Computed values

Q: What does HSE12s give for La2YIn3Te6 (C2/m)?
A: The calculated E_gap is 0.53 eV.

Task: estimate the r2SCAN+rVV10 result for copper peroxide (CuO2) (No. 136).
Answer: calculated E_gap 0.00 eV

Q: What does B3LYP give for Mg4STe3 (R3m)?
A: The calculated E_gap is 3.08 eV.

Task: estimate the SG4 result for La4Sc4Ge4CN (No. 65).
Answer: calculated E_gap 0.00 eV

Task: estimate the DFT-LDA result for trimanganese silicide (Mn3Si) (No. 223) (at 4 GPa).
Answer: calculated E_gap 0.00 eV
Experiment gives Mn3Si (Fm-3m) at ambient pressure a band gap of 0 eV (metallic, no gap).

Task: estimate the evGW0@PBEsol result for SnBrI (Pnma).
Answer: calculated E_gap 3.38 eV

Q: What does v2-sregTM give for B1 yttrium monosulfide?
A: The calculated E_gap is 0.00 eV.
When it is measured, the band gap is 0 eV (a metal, no gap).

Task: estimate the HSE06+D3 result for C13H10N4Te5 (No. 5) (+1.5% biaxial strain in the (010) plane, other dimensions held).
Answer: calculated E_gap 1.98 eV